First-principles data

Task: estimate the HSE06 on r2SCAN geometries result for a Ga atom (bonded to 4 O; 3.93 Å from the defect) at an O vacancy (charge +2; the missing O was bonded to 2 In, 1 Ga and 1 Zn; nearest metals Ga at 2.2 Å, In at 2.3 Å, In at 2.6 Å, Zn at 3.7 Å and Zn at 3.7 Å) in amorphous InGaZnO4 of low density (5.53 g/cm³) (remark: such values missed their lab check; a learned potential made the glass; includes a lasting rearrangement of the glass).
Answer: quadrupole coupling C_Q of ⁷¹Ga 23.7 MHz

Task: estimate the HSE06 on r2SCAN geometries result for a Ga atom (bonded to 4 O; to 5 O without the defect; 2.25 Å from the defect) at an O vacancy (charge +2; the missing O was bonded to 3 Ga; nearest metals Ga at 2.2 Å, Ga at 2.4 Å, Ga at 2.7 Å, Ga at 3.4 Å and Ga at 3.5 Å) in amorphous Ga2O3 (remark: such values missed their lab check; a learned potential made the glass).
Answer: quadrupole coupling C_Q of ⁷¹Ga -23.4 MHz